Computed values

- Ga2B2N3As (Pmm2), at 3 GPa: DFT-LDA (remark: doubtful: the gap is so narrow that the bands may be inverted) directionally averaged hole effective mass (harmonic mean) 1.033 m_0
- wurtzite AlSb, -3% biaxial strain in the (0001) plane: GLLB-SC directionally averaged hole effective mass (harmonic mean) 0.267 m_0 [experiment: unstrained AlSb (zincblende, F-43m): hole mass = 0.4 m_e (300 K)]
- GeSn2N4 (Pm): LAK (remark: doubtful) directionally averaged hole effective mass (harmonic mean) 1.884 m_0
- CSi9 (I-4): r²SCAN directionally averaged hole effective mass (harmonic mean) 0.339 m_0
- Hf3SiO8 (P2/m), at 10 GPa: GGA-PBEsol directionally averaged hole effective mass (harmonic mean) 1.970 m_0
- SnSiO4 (F-43m): GGA-PBEsol (remark: doubtful) directionally averaged hole effective mass (harmonic mean) 2.511 m_0
- Pb3Zr2O7 (I4/mmm): GGA-PBE directionally averaged hole effective mass (harmonic mean) 0.506 m_0
- Ge3Si3N8 (R3): GGA-PBE (remark: doubtful) directionally averaged hole effective mass (harmonic mean) 1.524 m_0
- PbZrO3 (Pnma), +2% uniaxial strain along [010]: GGA-PBE (remark: doubtful) directionally averaged hole effective mass (harmonic mean) 0.867 m_0
- BaSnTi2O6 (Amm2): WC directionally averaged hole effective mass (harmonic mean) 0.998 m_0, Hill-averaged shear modulus GH 60.13 GPa, aggregate Young's modulus Y (VRH) 148.6 GPa, isotropic Poisson ratio (VRH) 0.236, speed of sound (longitudinal, polycrystalline) 5.478 km/s
- SbOCl3 (P42/mnm), at 1.5 GPa: r²SCAN+D3(BJ) directionally averaged hole effective mass (harmonic mean) 2.256 m_0
- Sn2GeSiO8 (Pmmm), -1% biaxial strain in the (100) plane: r²SCAN directionally averaged hole effective mass (harmonic mean) 1.580 m_0, strain energy Es 2.737 meV/atom, average of the two in-plane principal stresses (tension taken as positive) -3.882 GPa
- Ge3Sn2SiN8 (Pm): PBEsol+D3(BJ) (remark: doubtful) directionally averaged hole effective mass (harmonic mean) 4.342 m_0
- CsCu2I3 (Cmcm): r²SCAN directionally averaged hole effective mass (harmonic mean) 1.551 m_0
- 4H-SiC (P63mc), +2% biaxial strain in the (11-20) plane: GGA-PBE directionally averaged hole effective mass (harmonic mean) 0.641 m_0, strain energy Es 13.48 meV/atom, average of the two in-plane principal stresses (tension taken as positive) 10.07 GPa [experiment: unstrained SiC (4H, P63mc): hole mass = 1 m_e (density-of-states)]
- InGaAlP3 (Imm2): optB88-vdW directionally averaged hole effective mass (harmonic mean) 0.229 m_0